- Ba2MgH6 (P-3m1): diffusion Monte Carlo on cohesion (with LDA's fixed nodes) DMC cohesive energy 2.74 eV/atom
- orthorhombic HIO3 (P212121): diffusion Monte Carlo on cohesion (with LDA's fixed nodes) DMC cohesive energy 2.74 eV/atom
- orthorhombic MgB2O4 (Pbcn): diffusion Monte Carlo on cohesion (with LDA's fixed nodes) DMC cohesive energy 6.29 eV/atom
- monoclinic Na3YBr6 (P21/c): diffusion Monte Carlo on cohesion (with LDA's fixed nodes) DMC cohesive energy 3.583 eV/atom
- Sr2Ca2Sb2O (I4/mmm): diffusion Monte Carlo on cohesion (with LDA's fixed nodes) DMC cohesive energy 4.00 eV/atom
- trigonal CaMg2Sb2 (P-3m1): diffusion Monte Carlo on cohesion (with LDA's fixed nodes) DMC cohesive energy 2.87 eV/atom
- triclinic SrY2Si3O10 (P-1): diffusion Monte Carlo on cohesion (with LDA's fixed nodes) DMC cohesive energy 6.766 eV/atom
- rhombohedral NaCaBr3 (R-3): diffusion Monte Carlo on cohesion (with LDA's fixed nodes) DMC cohesive energy 3.59 eV/atom
- monoclinic CaAl2O4 (P21): diffusion Monte Carlo on cohesion (with LDA's fixed nodes) DMC cohesive energy 6.21 eV/atom
- rhombohedral Na8As2Te (R-3m): diffusion Monte Carlo on cohesion (with LDA's fixed nodes) DMC cohesive energy 2.25 eV/atom
- α-SrSiO3: diffusion Monte Carlo on cohesion (with LDA's fixed nodes) DMC cohesive energy 6.285 eV/atom
- monoclinic Ba2P2Se6 (P21/c): diffusion Monte Carlo on cohesion (with LDA's fixed nodes) DMC cohesive energy 3.80 eV/atom